When an interstitial lithium atom next to manganese substituting for gallium in GaN (charge 0, spin 5/2, about Cs symmetry, nucleus: Ga with 4 N at 1.92 to 1.96 Å, 3.18 Å from the atom with the most spin, mean of 2 alike) is calculated with DD-PBE0 on HSE06 geometries, the ⁶⁹Ga quadrupole coupling constant is -9.75 MHz and the local spin population from Voronoi analysis is 0.010 electrons.